Calculated properties

When orthorhombic Gd₂Pd₃Pb₂ in Pbam, orthorhombic is calculated with PBE+U, the formation energy from the elements is -0.53 eV/atom.